DFT results

Q: What does r²SCAN+U give for iron(III) fluoride (P6/mmm)?
A: The formation enthalpy is -2.6 eV per atom.
Experimentally, FeF3 (R-3c) has a formation enthalpy of -1042 kJ/mol (298 K).

Q: What does r²SCAN+rVV10 give for Sr2AgAs2 (C2/m)?
A: The formation enthalpy is -1.0 eV per atom.

Q: What does DFT-r2SCAN give for SrZn2In2 (I4/mmm)?
A: The formation enthalpy is -0.4 eV per atom.

Q: What does r²SCAN+U give for ZnCoCm2O6 (R-3)?
A: The formation enthalpy is -2.4 eV per atom.

Q: What does r²SCAN+U+rVV10 give for Tl4MnI7 (P21/m)?
A: The formation enthalpy is -0.6 eV per atom.

Task: estimate the r²SCAN+U result for SrCu3Cr4O12 (Im-3).
Answer: formation enthalpy -1.9 eV per atom

Q: What does DFT-r2SCAN give for TaCoGe (F-43m)?
A: The formation enthalpy is -0.5 eV per atom.

Task: estimate the r²SCAN+rVV10 result for ZnIBr2 (P1).
Answer: formation enthalpy -0.7 eV per atom

Q: What does r²SCAN+U give for KV4O10 (Cm)?
A: The formation enthalpy is -2.4 eV per atom.

Task: estimate the r²SCAN+rVV10 result for CrNbSe4S (P21/m).
Answer: formation enthalpy -0.8 eV per atom

Task: estimate the r²SCAN+U result for Ba2HoUO6 (I4/m).
Answer: formation enthalpy -3.6 eV per atom

Task: estimate the r²SCAN+rVV10 result for C9H19O4PSi (P21).
Answer: formation enthalpy -0.4 eV per atom

Task: estimate the r²SCAN+rVV10 result for Fr2CuTaS4 (Fddd).
Answer: formation enthalpy -1.3 eV per atom

Q: What does r²SCAN+rVV10 give for K4Ce3PuSe8 (R-3m)?
A: The formation enthalpy is -2.0 eV per atom.

Q: What does DFT-r2SCAN give for CePuIr2P2 (P-3m1)?
A: The formation enthalpy is -1.2 eV per atom.

Task: estimate the DFT-r2SCAN result for Au4In3Sn (I4/mmm).
Answer: formation enthalpy -0.2 eV per atom

Q: What does r²SCAN+rVV10 give for RbLiBi2Se4 (Cmcm)?
A: The formation enthalpy is -0.9 eV per atom.

Task: estimate the r²SCAN+U result for Rb2KCrOF5 (Fmm2).
Answer: formation enthalpy -2.8 eV per atom

Task: estimate the r²SCAN+rVV10 result for CsKMoSe4 (P21/m).
Answer: formation enthalpy -1.0 eV per atom

Q: What does DFT-r2SCAN give for BaPt3In4 (P4/mmm)?
A: The formation enthalpy is -0.7 eV per atom.

Task: estimate the DFT-r2SCAN result for Pd7BiSb2 (I4/mmm).
Answer: formation enthalpy -0.3 eV per atom

Q: What does r²SCAN+U give for Zn3Co3(AsO4)4 (P21/c)?
A: The formation enthalpy is -1.5 eV per atom.

Q: What does DFT-r2SCAN give for KTl2AgF8 (Pmmm)?
A: The formation enthalpy is -2.0 eV per atom.

Q: What does DFT-r2SCAN give for Y2W2Ge2C (C2/m)?
A: The formation enthalpy is -0.6 eV per atom.

Task: estimate the DFT-r2SCAN result for Sc5Ir4Si10 (P4/mbm).
Answer: formation enthalpy -0.9 eV per atom

Task: estimate the DFT-r2SCAN result for Ni3Sn2Se2 (R-3m).
Answer: formation enthalpy -0.3 eV per atom

Q: What does DFT-r2SCAN give for Nb3WB4 (Pm)?
A: The formation enthalpy is -0.7 eV per atom.

Task: estimate the DFT-r2SCAN result for Ca4Bi2O9 (P21/c).
Answer: formation enthalpy -2.3 eV per atom

Q: What does DFT-r2SCAN give for PbGdCuS3 (Cmcm)?
A: The formation enthalpy is -1.3 eV per atom.

Task: estimate the DFT-r2SCAN result for K3NaOs2O9 (P63/mmc).
Answer: formation enthalpy -1.5 eV per atom

Task: estimate the r²SCAN+U result for neptunium pentoxide (P2/c).
Answer: formation enthalpy -3.2 eV per atom
Measurements on Np2O5 (P2/c) find a formation enthalpy of -2162.7 kJ/mol (single crystal, 298.15 K).

Task: estimate the DFT-r2SCAN result for SrLa2Sn2 (P4/mbm).
Answer: formation enthalpy -0.8 eV per atom